## sphalerite-structure AlN:(Ga,Lu) with 8.33 at.% Ga and 8.33 at.% Lu relative to all cations, zero pressure, one Al₄₀Ga₄Lu₄N₄₈ SQS
LDA results
remark: not checked against measurements
lattice constant a: 4.409 Å

## hexagonal La2O3 (P-3m1), C on La's site, net spin 1 μB at charge -4 and 0 μB at charge -5
HSE06 results
remark: the same atoms are lower as another defect; an unsure charge correction; the host also self-traps holes; such energies were too low in their lab check
photon energy of vertical emission on hole capture at charge -5, if radiative: 3.32 eV

## amorphous ternary oxide containing indium and gallium in a mole ratio of 1 to 5, O atom (bonded to 3 Ga; 3.41 Å from the defect) at an O vacancy (charge +2; the missing O was bonded to 1 In and 2 Ga; nearest metals Ga at 2.1 Å, Ga at 2.4 Å, In at 2.5 Å, Ga at 3.6 Å and Ga at 3.6 Å)
HSE06 on r2SCAN geometries results
remark: such values missed their lab check; a learned potential made the glass; includes a lasting rearrangement of the glass
¹⁷O quadrupole coupling constant (C_Q): 5.73 MHz

## amorphous InGaZnO_x (In/Ga/Zn molar ratio 1/3/2), O atom (bonded to 1 In, 1 Ga and 1 Zn; 3.08 Å from the defect) at an O vacancy (charge +2; the missing O was bonded to 2 In and 1 Ga; nearest metals In at 2.2 Å, Ga at 2.8 Å, In at 3.0 Å, Zn at 3.2 Å and Ga at 3.3 Å)
r2SCAN results
remark: such values missed their lab check; a learned potential made the glass
¹⁷O quadrupole coupling constant (C_Q): 3.20 MHz
EFG asymmetry parameter η: 0.86

## product complex of the gas-phase ligand exchange Ti(CH3)2Cp2 + Zn(C2H5)2 → Ti(C2H5)(CH3)Cp2 + Zn(C2H5)(CH3), 2S+1 = 1
ωB97X-D3(BJ) results
Ti–C distance (bond broken in the reaction): 4.77 Å
MBO(Ti–C) for the bond broken during the reaction: 0.00
Zn–C distance (bond broken in the reaction): 3.20 Å
MBO(Zn–C) for the bond broken during the reaction: 0.06
Ti-C bond distance (bond that forms during the reaction): 2.16 Å
titanium-carbon bond order from Mayer analysis for the bond that the reaction forms: 1.01

## zinc blende GaAs (F4̄3m, #216), copper incorporated on the gallium sublattice next to hydrogen at an interstitial site, total magnetization (μB): 1 for q = 0, 0 for q = -1
DD-r2SCAN results
remark: such values missed their lab check
vertical optical emission energy, conduction band to defect, charge 0 before capture: 1.01 eV
vertical optical transition energy for electron ionization at q = -1: 1.16 eV
photon energy of vertical emission on hole capture at charge -1, if radiative: 0.19 eV
vertical absorption energy for exciting a valence band electron to the defect at charge 0: 0.33 eV

## the aqueous cleavage of the Si-N bond of Si(SiH3)2(NH2)-NHSiH3 (a cluster model of silicon-rich nitride) by water (helped by H3PO4), 3 further explicit waters, etchant at 1 mol/L, associative path
ωB97M-V/C-PCM//B3LYP-D4 results
remark: this method missed its lab check
free energy ΔG of the fourth reaction intermediate referenced to infinitely separated reactants (adduct, 25 °C): -8.2 kJ mol⁻¹
Gibbs free energy of the fifth transition state (Si–O bond cleavage) relative to the separated reactants at 25 °C: 21.9 kJ mol⁻¹
Gibbs free energy of the fifth intermediate (adduct) relative to the separated reactants at 25 °C: 1.5 kJ mol⁻¹
relative Gibbs energy of the post-reaction complex (25 °C, separated reactants as zero): -20.4 kJ mol⁻¹

## HfO2 (Pca21), Sc on Hf's site next to Si on Hf's site, charge -2, spin 1/2, about C1 symmetry, nucleus: Hf with 7 O at 2.09 to 2.23 Å, 3.32 Å from the atom with the most spin
HSE06 results
remark: the electron may be partly the host's own; the isotropic part lacks core polarization
principal component of A(¹⁷⁷Hf) with the smallest absolute value: 7.01 MHz
hafnium-177 hyperfine interaction tensor eigenvalue with the middle absolute value: 7.09 MHz
largest-magnitude principal value of the ¹⁷⁷Hf hyperfine tensor: 8.87 MHz

## reaction Ru(cymene)(chd)* → Ru(cymene)* + chd* on Ru(10-15), chd: 1,3-cyclohexadiene, cymene: p-cymene
optB88-vdW//rev-vdW-DF2 results
remark: the same calculation in rev-vdW-DF2 missed its lab check; an adsorbate's ring lies on the surface, and has nearly left its metal
transition-state energy relative to the adsorbed reactant: 0.39 eV

## GaN(101̄0) fully covered with Ga–NH₂ and N–H groups (one adsorbate per top-layer Ga or N), band of the N-H stretch of weakly hydrogen-bonded NH bonded to three Ga (one mode per cell) at the reacting site after the step N-H* + SiMe3(NMe2) → N-SiMe3* + HNMe2, simulation cell of 1.0 nm²
rev-vdW-DF2 results
remark: the product may have lower forms
⟨d⟩ of the stretching bonds: 1.032 Å

## an O vacancy with added N near the interface of amorphous HfO2 on amorphous SiO2, 2.7 Å into the amorphous HfO2 from interface 1
HSE06 results
remark: one site in one model; includes a wider rearrangement of the stack; a lower structure may be missing; the defect moves or rebonds away from this site; not checked against measurements
dissociation energy for release of a free N atom, defect charge q = +2 in both initial and final states: 1.39 eV

## shorted capacitor of polar (Pca21) Hf0.5Zr0.5O2 (001) on Ti-ended TiN(111) and under RuAl(110), 8 cation planes thick, ordered alloy, rock-salt TiN and CsCl-type RuAl strained to fit the film, abrupt single-domain model, polarization counted from cubic fluorite, polarized away from the top interface, at the interface that the polarization points toward
r2SCAN+rVV10 results
remark: not checked against measurements; the film became distorted at an interface; the film reconstructed here
areal density of O(film)–Ti(electrode) contacts: 22.7 per nm²
shortest O(film)–Ti(electrode) distance: 2.08 Å
average O(film)–Ti(electrode) bond length: 2.18 Å
areal density of Hf(film)–Ti(electrode) contacts: 12.6 per nm²
shortest Hf(film)–Ti(electrode) distance: 2.87 Å
average Hf(film)–Ti(electrode) bond length: 3.28 Å

## surface reaction SiH₃CH₃* → SiH₂CH₃* + H* on the (110) face of CsCl-type RuSi with mixed Ru–Si termination and 2.1 preadsorbed C(CH2)3 per nm², 0.97 nm² cell, tmm: trimethylenemethane
optB88-vdW//rev-vdW-DF2 results
remark: the same calculation in rev-vdW-DF2 missed its lab check on clean surfaces' barriers
reverse Ea relative to isolated adsorbed products: 0.54 eV
Ea,app (from the gas-phase reactant): -0.98 eV
transition-state energy relative to that on the clean surface, both referenced to the gas phase: 0.12 eV

## reaction Mo(CH2CHCH2)Cp(CO)2* + H* → Mo(CH2CHCH2)(CO)2* + CpH* on Mo(111)
harmonic transition-state theory on RPBE//rev-vdW-DF2 results
remark: the path may rise further; the barrier may be far too high, as the path may not begin at the reactant's lowest pose; only an estimate, as no saddle converged
base-10 logarithm of the per-site forward rate constant in s⁻¹ at 200 °C and unit coverages: -4.4
base-10 logarithm of the per-site forward rate constant in s⁻¹ at 300 °C and unit coverages: -1.3
base-10 logarithm of the per-site forward rate constant in s⁻¹ at 400 °C and unit coverages: 0.8
lg(k_rev/s⁻¹) at 300 °C, site-normalised, unit coverages: -3.8

## cubic RuTi (Pm3̄m, #221), zinc diffusing by the vacancy mechanism, substitutional on the Ru site, paired with a Ru vacancy, chemical potentials limited by the elemental phases or spontaneous vacancy formation, competing compounds neglected
RPBE on r2SCAN geometries results
remark: the same calculation in r2SCAN missed its lab check; an upper bound; diffusion in real samples may be far faster
diffusion activation energy at the equilibrium vacancy concentration under Ru-rich conditions: 6.32 eV
diffusion activation energy at the equilibrium vacancy concentration under Ti-rich conditions: 4.84 eV

## aqueous [Ti(C₆H₅O₃)(OH)(H₂O)₃]²⁺ ion, distorted octahedral, singlet, ligand bound by 1 carbonyl O and 1 phenolic O; ligand, in any protonation state: maltolate
ωB97M-V/SMD//B3LYP-D4 with no outer waters results
HOMO eigenvalue: -9.444 eV
ε_LUMO (orbital may be diffuse): -0.878 eV
implicit solvation energy: -794.2 kJ mol⁻¹
dipole moment μ about the centre of mass: 10.66 D